{"compound": "TaRu₃", "space_group": "Pm-3m", "method": "r2SCAN meta-GGA", "maximum phonon energy [meV]": 26}
{"compound": "Ba₂YNbO₆", "space_group": "I4/m", "system": "hole transport", "method": "r²SCAN+SOC", "(PF/τ)_max (300 K) [×10¹⁰ W/(m K² s)]": 35, "(PF/τ)_max (600 K) [×10¹⁰ W/(m K² s)]": 57, "(PF/τ)_max (900 K) [×10¹⁰ W/(m K² s)]": 67}
{"compound": "Ba2BiFeO6", "space_group": "Fm-3m", "system": "at 600 K", "method": "r²SCAN+U", "cutoff frequency for 50% of the phonon heat transport in 100 nm grains [cm⁻¹]": 85, "cutoff frequency for 90% of the phonon heat transport in 100 nm grains [cm⁻¹]": 300}
{"compound": "Tm2Ge2O7", "space_group": "P41212", "system": "at 300 K", "method": "r2SCAN meta-GGA", "Λ_median of heat-carrying phonons [nm]": 51, "median heat-carrier speed [km/s]": 2.6, "thermal-conductivity-weighted median phonon lifetime [ps]": 15}
{"compound": "CsYMo₂O₈", "space_group": "P2/c", "system": "CB electrons", "method": "HSE06+SOC", "thermopower S with 1e+18 carriers/cm³ at 300 K [uV/K]": -641, "thermopower S with 1e+19 carriers/cm³ at 300 K [uV/K]": -443, "thermopower S with 1e+20 carriers/cm³ at 300 K [uV/K]": -249, "thermopower S with 1e+21 carriers/cm³ at 300 K [uV/K]": -92}
{"compound": "NaCa₂IO₆", "space_group": "P2₁/c", "system": "at 300 K", "method": "r2SCAN meta-GGA", "phonon frequency below which 50% of the heat is carried [cm⁻¹]": 62, "phonon frequency below which 90% of the heat is carried [cm⁻¹]": 196}
{"compound": "YAlIrO₆", "space_group": "P-31c", "system": "at 600 K", "method": "r2SCAN meta-GGA", "cutoff frequency for 50% of the phonon heat transport in 100 nm grains [cm⁻¹]": 85, "cutoff frequency for 90% of the phonon heat transport in 100 nm grains [cm⁻¹]": 209}
{"compound": "antifluorite Rb₂O", "space_group": "Fm-3m", "system": "CB electrons", "method": "HSE06+SOC", "thermopower S with 1e+18 carriers/cm³ at 900 K [uV/K]": -509, "thermopower S with 1e+19 carriers/cm³ at 900 K [uV/K]": -313, "thermopower S with 1e+20 carriers/cm³ at 900 K [uV/K]": -136}